{"compound": "W(110) (clean surface)", "system": "reaction Mo(NMe2)4 → C8H23MoN4* + H* (by C-H scission; Mo(NMe2)4 = tetrakis(dimethylamido)molybdenum) at a full inhibitor layer of (dimethylamino)trimethylsilane (bound by SiMe3(NMe2) → SiC5H14N* + ½ H2; 2.0 per nm²), lateral cell area 1.48 nm², under 10 Pa of gas", "method": "transition-state theory on r²SCAN+rVV10", "remark": "not checked against measurements; a product has no bond to the surface, and might desorb; an unconfirmed saddle; with estimated vibrations", "log₁₀ of the net reaction rate per surface site (s⁻¹) at 150 °C, side reactions ignored": -15.5, "log₁₀ of the net reaction rate per surface site (s⁻¹) at 250 °C, side reactions ignored": -13.7, "log₁₀ of the net reaction rate per surface site (s⁻¹) at 350 °C, side reactions ignored": -12.5}
{"compound": "amorphous SiO2 on an amorphous InGaZnO4 substrate", "system": "Si atom (bonded to 3 O at 1.59 to 1.62 Å and 1 Cl at 2.14 Å; bonded to the added Cl; 0.3 Å into the amorphous SiO2 from the interface) at an O vacancy with added Cl (charge +1; 0.6 Å into the amorphous InGaZnO4 from the interface) in a stack", "method": "PBEsol ΔSCF on HSE06 geometries", "remark": "atoms' shifts narrowly missed their lab check; one small model of the interface; includes a wider rearrangement of the stack; the frozen core made Si's shifts 12% too large in test molecules", "change in the same atom's Si 2p binding energy on introducing the defect [eV]": 0.61, "initial-state Si 2p binding energy shift relative to the same atom in the defect-free structure [eV]": 0.70, "final-state term of ΔEB(Si 2p) relative to the same atom in the defect-free model [eV]": -0.09}
{"compound": "MoF on O/Mo(110) at an O precoverage of 6.2 atoms/nm²", "system": "slab area 1.12 × 10⁻¹⁴ cm² per cell", "method": "r²SCAN+rVV10//rev-vdW-DF2", "remark": "the same calculation in rev-vdW-DF2 missed its lab check on clean surfaces", "ΔEf (vs. Mo(s), HF(g), H2(g)) [eV]": 0.38, "adsorption energy difference from the bare surface (positive if weaker) [eV]": 0.79}
{"compound": "aqueous conversion of [Co(C2H7NO)(H2O)4]²⁺ (octahedral, quartet, ligand bound by 1 alcohol OH and 1 amine N, protonated at coordinated alcohol O) to [Co(C2H7NO)(H2O)5]²⁺ (octahedral, quartet, ligand bound by 1 amine N, protonated at alcohol O)", "system": "balanced by liquid water; ligand, in any protonation state: ethanolamine", "method": "r²SCAN-D4/SMD//B3LYP-D4 with no outer waters", "remark": "not checked against measurements", "standard ΔG at 25 °C [kJ mol⁻¹]": 18.1}
{"compound": "amorphous indium gallium zinc oxide with an atomic ratio of In:Ga:Zn = 4:1:1", "system": "In atom (bonded to 5 O; 3.93 Å from the defect) at interstitial H (charge -1; as H on metal; nearest metals Zn at 1.7 Å, In at 2.1 Å, Ga at 2.2 Å, In at 3.2 Å and In at 3.7 Å)", "method": "r2SCAN", "remark": "such values missed their lab check, which had only other elements; a learned potential made the glass; usually not the lowest form at this charge; includes a lasting rearrangement of the glass", "nuclear quadrupole interaction constant C_Q(¹¹⁵In) [MHz]": 225, "asymmetry ηQ of the quadrupole coupling tensor": 0.72}
{"compound": "F at an interstitial site in amorphous In-Zn oxide (In:Zn = 2:1 at. ratio)", "system": "site occupied as fluoride at defect charge -1, F lying 2.04 Å from one Zn and 2.21 and 2.54 Å from two In cations, electron chemical potential at the CBM, ½F2 reference state", "method": "HISS", "remark": "a learned potential made the glass; not checked against measurements; one site in one model", "formation energy in charge state -1 [eV]": -2.97}
{"compound": "amorphous InGaZnO4 (quenching rate = 3 K/ps) with one O atom replaced by Cl", "method": "HSE06", "remark": "a learned potential made the glass; not checked against measurements", "intersite standard deviation of the energy change on filling the oxygen vacancy (per ½Cl2 consumed, vacant site charge 0, filled site charge +1, εF at the CBM) [eV]": 0.58, "intersite standard deviation of the energy change on filling the oxygen vacancy (per ½Cl2 consumed, vacant site charge +2, filled site charge +1, εF at the CBM) [eV]": 0.72}
{"compound": "hydroxylated α-Al2O3(0001) (15.3 bridging OH/nm²)", "system": "band of the Al-O stretch of OH bonded to two Al (mixed with the bend of OH bonded to two Al; motion of the slab's own bonds; the higher in wavenumber of 2 such; one mode per cell) at the reacting site after the step O-H* + MoOCl4 → O-MoOCl3* + HCl, computational cell 1.4 nm² in area", "method": "PBEsol", "remark": "not checked against measurements; the product may have lower forms; less sure, as it couples to atoms that were held", "infrared intensity I⊥ (per cell, field perpendicular to the surface plane) [km/mol]": 3.7}
{"compound": "titanium disilicide", "space_group": "Fddd, No. 70", "system": "C54 structure, axes b < a < c, in biaxial tension in (010), equal strains in the plane, free along its normal", "method": "r2SCAN", "remark": "past the first instability in r2SCAN", "minimum phonon frequency over q-points commensurate with a small supercell at a biaxial strain of 10% (excluding acoustic modes at Γ, imaginary given as negative) [THz]": 2.60}
{"compound": "gallium arsenide", "space_group": "F-43m, No. 216", "system": "slip by 1/2[1-10] on the (111) plane, shuffle set, 2% biaxial compressive strain in the slip plane", "method": "r2SCAN", "remark": "not checked against measurements", "unstable stacking-fault energy, relaxed only along the normal [mJ/m²]": 1313, "position of the unstable stacking fault as a fraction of the slip vector (normal relaxation only)": 0.5, "ideal shear strength (atoms relaxed only normal to the slip plane) [GPa]": 11.22}
{"compound": "hydroxylated α-quartz SiO2(0001) (9.7 geminal silanols/nm²) after adsorption of 5.6 HCl/nm²", "system": "removal of one surface atom as H2O(g), periodic surface cell, 1.44 nm² in area", "method": "r²SCAN+rVV10", "remark": "not checked against measurements; an upper bound", "E_removal (easiest site found, any ligands from the surface) [eV]": 0.86}
{"compound": "cobalt segregated at the Ru(0001)∥N-terminated wz-AlN(000-1) coincidence interface", "system": "Ru-site substitutional solute 1.0 Å off the interface plane, 1 solute per 0.76 nm², 4:3 surface-cell ratio, 30° in-plane rotation, AlN under 0.5% and 0.5% strain", "method": "r2SCAN", "remark": "not checked against measurements; an idealized interface, with no sites tried inside the AlN", "dopant or impurity segregation energy, bulk Ru substitutional site as zero (negative if trapped) [eV]": -0.33}
{"compound": "silicon-rich hydrogenated amorphous silicon nitride (SiN:H) with 13% H (modelled as Si52N56H16)", "system": "reaction Si-N + NH3 → Si-NH2 + H-N of one molecule with one Si-N bond, at one 1.75 Å bond picked as typical, with the attacked Si bonded to 4 N, and the leaving N to 3 Si at angles of 118° and 127° to the bond", "method": "transition-state theory on r²SCAN+rVV10", "remark": "not checked against measurements; the glass is a bond-switching model; the attacked bond doesn't fully break; a higher saddle may lie on the way; no tunnelling or back reaction", "log₁₀(k0/s⁻¹) at 25 °C, with the zero-point term absorbed into the prefactor k0": 12.9, "log10 of the rate constant in s⁻¹ from the pre-reaction complex at 400 °C": -11.8, "decadic logarithm of the rate in s⁻¹, normalised per bond, with the dissolved molecules in equilibrium with 1 bar of gas at 400 °C": -14.2, "log₁₀(k0/s⁻¹) at 400 °C, with the zero-point term absorbed into the prefactor k0": 11.9, "log10 of the rate constant in s⁻¹ from the pre-reaction complex at 900 °C": -2.0, "decadic logarithm of the rate in s⁻¹, normalised per bond, with the dissolved molecules in equilibrium with 1 bar of gas at 900 °C": -5.8}
{"compound": "substrate-free Hf0.5Zr0.5O2 film with a thickness of 8 cation layers, cut parallel to the (011) plane of the polar Pca21 crystal", "system": "polar axis along [001], Hf and Zr ordered in alternate layers, 1×2 supercell, F⁻ adsorbates (positive face) paired with substitutional F_O (negative face), 1 of each per 75 Å²", "method": "r²SCAN+rVV10", "remark": "not checked against measurements", "mean bond length of F bound to 1 cation (at the polarization's positive face) [Å]": 1.91, "mean Bader charge of F bound to 1 cation (at the polarization's positive face) [e]": -0.70, "average metal–oxygen bond distance for O bonded to 2 cations at the positively poled surface [Å]": 2.00, "mean Bader charge of 2-coordinate oxygen at the positively polarised face [e]": -1.25, "average metal–oxygen bond distance for O bonded to 3 cations at the positively poled surface [Å]": 2.13, "mean Bader charge of 3-coordinate oxygen at the positively polarised face [e]": -1.31}
{"compound": "C_i near the SiO2/4H-SiC interface, polar (0001) and (000-1) faces", "system": "2.1 Å into the amorphous SiO2 from interface 1, the Si face, (0001), of 4H-SiC against SiO2, bonded to 1 O at charge +2, bonded to 1 H + 1 O + 1 Si at charge -1, Fermi level at the VBM of 4H-SiC, against graphite", "method": "HISS", "remark": "one site in one model; the defect moves or rebonds away from this site; not checked against measurements", "defect formation energy in charge state 0 [eV]": 2.80, "defect formation energy in charge state -1 [eV]": 6.91}
{"compound": "amorphous Ga-Zn-O with Ga:Zn = 2:1", "system": "O atom (bonded to 3 Zn; to 1 Ga and 3 Zn without the defect; 2.31 Å from the defect) at an O vacancy holding one H (charge +1; as H on metal; the missing O was bonded to 2 Ga and 2 Zn; nearest metals Ga at 1.8 Å, Zn at 2.1 Å, Ga at 2.4 Å, Zn at 2.6 Å and Ga at 3.4 Å)", "method": "r2SCAN", "remark": "such values missed their lab check; a learned potential made the glass", "C_Q(¹⁷O) [MHz]": 5.06, "asymmetry ηQ of the quadrupole coupling tensor": 0.39}